Computed values

At the DFT-r2SCAN level, Ru at the bcc W Σ9 (114)[11̄0] symmetric tilt GB (replacing the most tightly squeezed tungsten atom, one solute atom for every 0.85 nm²) (remark: this method missed its lab check) shows an E_seg relative to a substitutional site in bulk W (negative if bound) of -1.51 eV.